Calculated properties

| compound | space group | system | theory | remark | result |
|---|---|---|---|---|---|
| MnMoN2 | P-6m2 | - | DFT-PBE | not the ground state | net spin moment 0.73 μ_B/atom |
| ordered Sn0.25Si0.75C | P-43m | -1.6% uniaxial deformation along [111] | DFT-PBE | - | volume per atom 11.7 Å³/atom |